Simulation summary

[PBE] MnGeO4 in Cmmm, +2% biaxial strain in the (001) plane: mean atomic volume = 9.9 Å^3/atom